At the DD-PBE0 on HSE06 geometries level, Zr_Hf–N_O in monoclinic HfO₂ [P2₁/c] (charge +2, spin 1/2, on the O site with 3 Hf at a mean 2.08 Å, about C1 symmetry, nucleus: Hf with 7 O at 2.03 to 2.26 Å, 3.1 Å from the atom with the most spin) shows an integrated spin magnetization in the atom's Voronoi volume of 0.010 electrons. According to HSE06, vanadium (V, which isn't a vacancy) on Si's site next to a vacancy of Si in 4H-SiC [P63mc] (4H polytype, charge -2, spin 1/2, on the hexagonal site of Si and the quasi-cubic site of Si, about C1 symmetry, nucleus: Si with 4 C at 1.83 to 1.91 Å, 1.83 Å from the atom with the most spin, the lower in isotropic coupling's size of 2 such) (remark: the ground state is unsure) has an integrated spin magnetization in the atom's Voronoi volume of 0.005 electrons, a PAW-sphere s spin population of the atom of -0.003 electrons, a p-projected spin magnetization within the atom's PAW sphere of -0.008 electrons and a d-orbital spin population in the atom's PAW sphere of 0.009 electrons.